DFT results

Compound; Symmetry; Case; Method; Remark; Surface energy per unit area [J/m^2]; lab value
AgCu₂Hf₃; Fd3̄m, cubic; (331) surface plane; r2SCAN meta-GGA; -; 1.8; -
NaTeO₃F; P2₁/c, monoclinic; (010) surface plane; r2SCAN+rVV10; -; 0.5; -
MgBi₂S₄; Fd3̄m, cubic; (100) surface plane, terminated at a different atomic plane; r2SCAN meta-GGA; -; 0.5; -
Mo₅OsLi₁₂O₂₄; P1, triclinic; (101̄) surface plane; r2SCAN meta-GGA; may be polar; 0.5; -
cubic Laves phase Pt₂Pr; -; (111) surface plane; r2SCAN meta-GGA; -; 1.5; -
B₄AsP₃; P4̄3m, cubic; (310) surface plane; r2SCAN+rVV10; -; 2.2; -
Pt₂₁As₈; Fm3̄m, cubic; (311) surface plane; r2SCAN+rVV10; -; 0.6; -
InBa₂As₂F; P4₂/mcm, tetragonal; (211) surface plane; r2SCAN+rVV10; -; 0.7; -
Ta₂HfC₃; Immm, orthorhombic; (010) surface plane; r2SCAN meta-GGA; -; 1.8; -
L12-ordered Pt₃Ni; -; (111) surface plane; r2SCAN meta-GGA; -; 1.7; -
chalcopyrite ZnSiAs2; I-42d; (102) surface; r2SCAN meta-GGA; -; 0.8; -
Hf₆Y₅La₂N₁₅; Cm, monoclinic; (001) surface plane; r2SCAN meta-GGA; may be polar; 1.5; -
Si₅O₄N₄; Pca2₁, orthorhombic; (110) surface plane; r2SCAN meta-GGA; may be polar; 2.2; -
Y₂GeSi; P2₁/m, monoclinic; (210) surface plane; r2SCAN meta-GGA; -; 1.1; -
PaOI3; C2/m; (10-1) surface; r2SCAN+rVV10; -; 0.1; -
β-SnS; Cmcm; (111) surface; r2SCAN+rVV10; -; 0.3; -
Pt₄Ge; I4/m, tetragonal; (121) surface plane; r2SCAN meta-GGA; -; 1.0; -
Ga₂Ge₂O₇; P1̄, triclinic; (1̄43) surface plane; r2SCAN meta-GGA; -; 1.2; -
RuLa₂CsTe₂; P3̄m1, trigonal; (112̄3) surface plane; r2SCAN meta-GGA; -; 0.0; -
Al₅NiO₉; Cc, monoclinic; (101̄) surface plane; r2SCAN+U; may be polar; 1.8; -
SiC; R-3m; (0001) surface; r2SCAN meta-GGA; -; 3.4; SiC (hexagonal, P63mc): mean surface energy 3 J/m²
GaTcThH₂; Cmcm, orthorhombic; (001) surface plane; r2SCAN meta-GGA; -; 1.4; -
CuAgSrSiSe₄; I4̄, tetragonal; (101) surface plane; r2SCAN+rVV10; perhaps lowered by a distortion; 0.6; -
PdCs₂I₂Cl₄; I4/mmm, tetragonal; (101) surface plane; r2SCAN meta-GGA; may be polar; 0.2; -
Mo₄Na₂O₁₃; P1̄, triclinic; (010) surface plane; r2SCAN meta-GGA; -; 0.3; -
cubic Sm₂O₃; -; (111) surface plane; DFT (PBEsol); -; 0.9; -
Pt₄Cs₂Ge₃Si; Pnma, orthorhombic; (001) surface plane; RPBE; -; 0.2; -
InHg₂LiS₄; I4̄, tetragonal; (101) surface plane; r2SCAN meta-GGA; may be polar; 0.5; -
WCaN₂; P6₃/mmc, hexagonal; (101̄3) surface plane; r2SCAN+rVV10; -; 2.3; -
CdCu₄Tb; F4̄3m, cubic; (110) surface plane; r2SCAN meta-GGA; -; 1.6; -
Ga₃Cu₃Ir₇Ti₇Li₃Sb₄; R3, rhombohedral; (21̄1̄3) surface plane; r2SCAN meta-GGA; may be polar; 1.6; -
Pa₃As₄; I4̄3d, cubic; (111) surface plane; r2SCAN meta-GGA; -; 1.2; -